Simulation summary

According to r2SCAN+rVV10, Rb₂S₅Tl₈ (P1) has a formation energy from the elements of -0.58 eV atom⁻¹.
At the DFT-r2SCAN level, LiSrAuC4 (C2) shows a formation energy from the elements of 0.15 eV atom⁻¹.
According to r2SCAN+rVV10, LiZrHTeO6 (P1) has a formation energy from the elements of -2.10 eV atom⁻¹.
At the DFT-r2SCAN level, Li6Tl2Pb (Cmmm) (no spin) shows a formation energy from the elements of -0.27 eV atom⁻¹.
At the r2SCAN+rVV10 level, B₃O₄S₃Si₂ (C2/m) shows a formation energy from the elements of -1.75 eV atom⁻¹.
According to DFT-r2SCAN, Cr₆GaGe (Pm-3) has a formation energy from the elements of 0.03 eV atom⁻¹.
At the r2SCAN+rVV10 level, NaTiSe2 (R-3m) shows a formation energy from the elements of -1.40 eV atom⁻¹.
At the DFT-r2SCAN level, Ni₃Ta (P4/mmm) (ISPIN = 1) shows a formation energy from the elements of -0.32 eV atom⁻¹.